When SrB2O3F2 (P31m, #157) is calculated with HSE06 (remark: doubtful), the hole mass (harmonic mean over directions) is 1.677 m_e.

We ran N12 on MnFeIn (Pnma, #62) and found that its density of states within about 0.4 eV of the Fermi level is 0.777 states/eV per atom, its spin polarisation near the Fermi level is -25.80 % and its largest spin moment on one atom is 3.021 μB.

When ScTe2 (Immm, #71) (+0.5% uniaxial strain along [010]) is calculated with PBEsol, the volume is 26.0 Å³/atom.

We ran HSE06+D3 on AlPSiS (P3m1, #156) and found that its volume is 21.5 Å³/atom.

We ran r2SCAN on Co4Pt3Ni3 (P3m1, #156) and found that its volume is 12.5 Å³/atom.

When MgAu2SiS4 (I-42m, #121) is calculated with LDA, the mean electron mass is 0.13 m_e.

When YGa2AlN4 (C2/m, #12) is calculated with PBEsol, the theoretical smallest direct gap is 1.918 eV.

When K3TaSeTe3 (Cmc2_1, #36) (Cm order with 39% unlike pairs) is calculated with PBEsol, the mean electron mass is 0.91 m_e.

We ran PBEsol on SiP2O7 (P6_3/m, #176) (+2% biaxial strain in the (0001) plane, other dimensions held) and found that its mean electron mass is 0.54 m_e.

When LiAlSe2 (Aem2) is calculated with HSE06, the onset of strong absorption (10 per μm) is 4.506 eV, the reflectance at 589 nm is 14.84 %, the refractive index at 589 nm is 2.253, the extinction coefficient at 589 nm is 0.000, the refractive index at 193 nm is 2.784 and the extinction coefficient at 193 nm is 1.384.

We ran r2SCAN on Cr4CoNiB4 (Pmmm, #47) (+1% biaxial strain in the (100) plane) and found that its density of states within about 0.2 eV of the Fermi level is 0.649 states/eV per atom, its energy relative to the unstrained cell is 2.533 meV/atom and its mean in-plane stress, positive in tension is 4.621 GPa.

We ran r2SCAN on Fe4IrPdGe2 (P-4m2, #115) (remark: doubtful: it includes the strain energy of another functional's geometry) and found that its energy of formation is -0.08 eV/atom.